Simulation summary

Ce3V2N6 in I4/mmm was studied in r2SCAN, where its highest magnetic moment on any atom equals 0.64 Bohr magnetons, its magnetisation μ_0M equals 0.00 T and its abs((N_↑ − N_↓)/(N_↑ + N_↓)) at E_F equals 0.0 %.